Computed values

formula & symmetry & system & theory & remark & result \\
\hline
BiTaO4 & C2/c & - & r²SCAN & - & shear modulus G 62 GPa; E 163 GPa \\
V12Ag11IF72 & Pm, no. 6 & - & HSE & - & theoretical band gap in the presence of spin-orbit coupling 1.06 eV \\
Zr4BN & P-4m2, no. 115 & - & r²SCAN & - & net spin moment 0.0 μB per atom \\
CuY2ErO6 & C2/m, no. 12 & - & r²SCAN & - & ρ 6.20 g/cc; formation energy with respect to competing phases 47 meV atom⁻¹ \\
NiGeO6H6 & P2_1, no. 4 & neutral O-site vacancy (V_O), oxygen-rich environment & r2SCAN+U & - & E_form 3.9 eV \\
ErRbS2 & R-3m, no. 166 & carriers: holes & HSE06 with spin-orbit coupling where it matters, at 300 K & without spin-orbit coupling & m*_DOS,h (HSE06) 1.74 mₑ \\
ErRu3Si2 & Imma & - & r²SCAN & 4f moments left out; the magnetic order is undecided & max. atomic moment 0.40 μ_B; spontaneous magnetization 0.11 T; Fermi-level spin polarization magnitude 24 %; magnetic energy difference ΔE = E_other − E_FM (lowest-energy other order) 2 meV per magnetic atom \\
PtNi3Ge4 & Pm, no. 6 & - & r²SCAN & - & shear modulus G 69 GPa; E 179 GPa \\
Cs3ScTe3 & P-1 & - & r2SCAN+rVV10 & - & net spin moment 0.0 μB per atom \\
IrSbO3 & R-3 & Sn on Sb's site & the study of a defect (r2SCAN+rVV10, against HSE06's band edges) & - & defect formation enthalpy at mid-gap E_F under the growth conditions most favourable to the defect 0.73 eV \\
HgMoTi2 & Fm-3m, no. 225 & - & r2SCAN+rVV10 & - & ρ 9.79 g/cc; formation energy with respect to competing phases 125 meV atom⁻¹; cohesive energy (E_coh) 4.22 eV/atom; density of states at the Fermi level 0.82 per eV per atom \\
Co2MoN3 & Imm2 & (031) surface & r²SCAN & on the N side of (031), O next to Co, H to N & adsorption energy ΔE_ads of H2O dissociated into neighboring fragments, calculated with r2SCAN 0.18 eV \\
AlHfF7 & Pnma & (021) surface & r²SCAN & perhaps lowered by a distortion & surface formation energy 0.8 J m⁻² \\
ZrHf2O5S & P2_1/c, no. 14 & - & HSE & - & theoretical bandgap 2.9 eV \\
Hg4SeS3 & Pmn21 & (110) surface & r2SCAN+rVV10 & perhaps lowered by a distortion & surface formation energy 0.3 J m⁻² \\
CdY2Se4 & Cmc2_1, no. 36 & - & r2SCAN+rVV10 & - & bulk elastic modulus 68 GPa \\
Y4N2SF2 & R-3m & - & r²SCAN & - & ρ 5.37 g/cc; formation energy with respect to competing phases 50 meV atom⁻¹; cohesive energy (E_coh) 6.07 eV/atom; density of states at the Fermi level 0.29 per eV per atom \\
In2Ag2Se3S & C2, no. 5 & As replacing Se (As_Se) & the study of a defect (r2SCAN+rVV10, along one configuration coordinate) & - & defect Huang-Rhys factor S 10.5; room-temperature spectral width of the acceptor emission 0.22 eV \\
Sn2Hf3B4 & P-6m2, no. 187 & - & GGA-PBEsol & - & heat of formation -0.8 eV/atom \\
ScHf3Zr2C4N2 & Pmma & - & r²SCAN & - & ρ 9.35 g/cc; cohesive energy (E_coh) 7.53 eV/atom; density of states at the Fermi level 0.14 per eV per atom \\
Nb2CrSiO10 (0 0 1) & P-4, no. 81 & - & r2SCAN+rVV10 & - & ionisation potential from a semi-local functional 8.70 eV; semilocal electron affinity χ = E_vac − E_C 7.60 eV \\
Hf12Si13 & P2/m & - & r²SCAN & - & bulk elastic modulus 153 GPa \\
Sr7Ru12O36(O2)2 & P-1 & - & r²SCAN & - & net spin moment 0.0 μB per atom \\
Cd2Ir3Sc4 & I4/mmm, no. 139 & - & r²SCAN & - & heat of formation -0.8 eV/atom \\